monoclinic HfO2 [P2_1/c], complex of a substitutional N impurity at the O site and H in an interstitial position, oxygen site having 3 hafnium neighbours, mean distance 2.08 Å, excess of spin-up over spin-down worth 0 μB at charge +2 and 1 μB at charge +1
functional: HISS
remark: a lower electronic state was found; one charge is never the lowest (negative U); the carrier changes its orbital on the way; one vibration describes it poorly; from an extrapolated curve; such barriers missed their lab check, and real ones can be far lower
electron capture barrier Eb (classical, CCD, initial charge state q = +2): 0.01 eV